Calculated properties

DFT-HSE06 run on TaRu3Ga2 (space group #123) (remark: doubtful) finished: DOS near EF (about ±0.2 eV) = 0.235 states/eV per atom
SCAN+rVV10 run on Rb3CdH5 (space group I4/mcm), +1.6% biaxial strain in the (001) plane finished: calculated bandgap = 3.53 eV
PET-OMat-S (machine-learned potential) run on RbKSe (space group P4/nmm) finished: volume = 38.7 Å³ per atom
DFT (LDA) run on Mg2RhIn3 (space group R-3m) finished: volume = 20.3 Å³ per atom
PBEsol+D3(BJ) run on Au2In2Se3S (space group #6) (remark: doubtful: it relaxed to a cell whose proportions differ from the given one's by over 8%; without LO-TO splitting) finished: top zone-centre optical mode = 350 cm⁻¹
DFT-HSE06 run on Z phase (NbCrN), uniaxially strained by -1% along [001] finished: lowest zone-center optical phonon frequency (negative if imaginary) = 147.3 cm⁻¹
DFT-PBEsol run on MgOsO4 (space group P2/c) finished: DOS near EF (about ±0.4 eV) = 0.558 states/eV per atom, Hill shear modulus = 68.30 GPa, E_VRH = 176.6 GPa, maximum zone-centre phonon frequency ω_max of the modelled cell = 831.6 cm⁻¹, ν_VRH = 0.293, vL (polycrystal) = 5.728 km s⁻¹
vdW-DF-cx run on Nb5CN4 (space group #187) finished: E_f = -1.35 eV per atom
PET-MAD-S 1.6 (machine-learned potential) run on Mg3HgZn4S8 (space group #156) finished: elastic modulus C44 = 19.77 GPa, ν_VRH = 0.336, vL (polycrystal) = 5.035 km s⁻¹, isotropic aggregate VS = 2.500 km s⁻¹, elastic-constant Debye temperature TD = 300.3 K
DFT-PBEsol run on alpha′-Ga2S3 (space group #9) finished: low-frequency dielectric constant = 10.4; vs experiment: Ga2S3 (γ, F-43m): static permittivity = 7.5 (298 K, infrared reflectivity)
MACE-MPA-0 (machine-learned potential) run on InGa6P7 (space group R3m) finished: lowest zone-center optical phonon frequency (negative if imaginary) = 39.37 cm⁻¹
DFT-HSE06 run on Tl2Cu6SeS3 (space group #8) finished: electron effective mass m* = 0.38 mₑ
DFT-PBEsol run on Ta3Mo2WB6 (space group #5) finished: bulk modulus B0 = 320 GPa
DFT-r2SCAN run on Cd4Se3O (space group #8) finished: E_f = -0.78 eV per atom
PET-OMAD-S (machine-learned potential) run on AgIn (space group #63) finished: volume = 20.3 Å³ per atom
WC run on ZrTiMo (space group #156) finished: volume = 17.5 Å³ per atom